First-principles data

[transition-state theory on rev-vdW-DF2//r2SCAN+rVV10 (no better than guessing on published processes)] W(110) (bare) against a-Si3N4 terminated by NH2 at 4.3 per nm² and NH at 4.3 per nm², initial uptake of Mo(CO)6 after the inhibitor hexafluoroacetylacetone (enol) (100 Pa; a full layer wherever it stays), gas-phase precursor at a pressure of 10 Pa (remark: this method missed its lab check on sticking probabilities; first steps on ideal surfaces, not a film's selectivity; one patch of a glass that a learned potential made; the slab has a lower form; this approach missed its lab check on selectivity; uptake on W(110) is rough): log10 of the ratio of the uptake rate on W(110) to that on Si3N4 at 150 °C = 9.8